Calculated properties

| Compound | Case | Theory | Remark | Change in the top electron barrier on going from the stoichiometric to the off-stoichiometric interface [eV] |
|---|---|---|---|---|
| a shorted capacitor of polar (Pca21) Hf0.5Zr0.5O2 (001) between Ta-ended TaN(111) electrodes | 8 cation planes thick, ordered alloy, rock-salt TaN strained to fit the film, abrupt single-domain model, polarization counted from cubic fluorite, with 1 O removed for each outermost cation at its top interface, polarized toward the top interface | r2SCAN+rVV10 | not checked against measurements; an electrode reconstructed; an electrode reconstructed in the reference capacitor | -1.35 |